Sn₃PbO₈ in Immm, #71 by PET-OMAD-S (machine-learned potential) (remark: doubtful: the cell and its end members may not have kept one structure) => enthalpy of mixing ΔH_mix from the P42/mnm end members PbO₂ and SnO₂ 12.01 meV per atom